Computed values

Pt₂Co₃ (#166)
functional: PBEsol+SOC
net moment: 1.16 μB per atom

Ba₂LaNbO₆ (#12), +2% axial strain along [100] at fixed cross-section
functional: PBEsol
remark: without LO-TO splitting
top optical phonon: 739 cm⁻¹

Au₃AgZn₄ (#166)
functional: r2SCAN
density of states within about 0.2 eV of the Fermi level: 0.230 states/eV per atom

Ca₃PdAg₂ (#123)
functional: r2SCAN
Drude plasma energy (mean over directions): 5.604 eV
Drude plasma energy (in the basal plane): 5.704 eV
Drude plasma energy (along c): 5.397 eV
resistivity times mean free path, ρλ (mean over directions): 12.62 10⁻¹⁶ Ω m²
resistivity times mean free path, ρλ (in the basal plane): 12.00 10⁻¹⁶ Ω m²
resistivity times mean free path, ρλ (along c): 14.08 10⁻¹⁶ Ω m²

ZnZrF6 (R-3), -1.6% uniaxial strain along [0001]
functional: PET-OMAD-S (machine-learned potential)
volume: 16.0 Å³ per atom

ReNCl4 (I4), at 4 GPa
functional: HSE06
theoretical band gap: 1.65 eV

LaPtSn (#187), (112̄0)-plane biaxial strain: -2.4%
functional: PET-MAD-S 1.6 (machine-learned potential)
energy relative to the unstrained cell: 5.740 meV/atom
mean in-plane stress, positive in tension: -1.749 GPa

Cd₂HgZn₃O₆ (#156), fixed Mg₂HgZn₃O₆ cell
functional: PBEsol
remark: without LO-TO splitting
top optical phonon: 640 cm⁻¹

LiInO₂ (#166)
functional: PBEsol+D3
energy of formation: -1.92 eV per atom

HfTiMnNi (#99)
functional: r2SCAN
remark: without LO-TO splitting
top optical phonon: 317 cm⁻¹

BaTiF₆ (#166)
functional: G0W0+BSE
binding energy of the lowest direct exciton: 3.022 eV
energy of the lowest bright exciton: 6.291 eV
refractive index at 589 nm with excitons: 1.610

In₅As₃O₃ (#25)
functional: PBEsol
shear modulus (Hill average): 15.46 GPa
Young's modulus (Hill average): 41.77 GPa
highest zone-centre vibration of the computed cell: 755.3 cm⁻¹
Poisson's ratio (Hill average): 0.351
longitudinal speed of sound in a polycrystal: 3.649 km/s
transverse speed of sound in a polycrystal: 1.750 km/s

HfTiCu (#107)
functional: AM05+SOC
density of states within about 0.2 eV of the Fermi level: 0.615 states/eV per atom
mean Fermi velocity: 3.181 10⁵ m/s

Hf₂V₃Pt (#166), uniaxial [0001] strain of +1.5%
functional: OFR2
volume: 16.1 Å³ per atom

Al₄PAsSb₂ (#160), +2.4% shear, axes [11̄00] and [112̄0]
functional: HSE06
lowest optical phonon at the zone centre (negative if imaginary): 47.05 cm⁻¹

MgZn₃Y₂Si₄ (#69)
functional: HSE06
bulk modulus: 86 GPa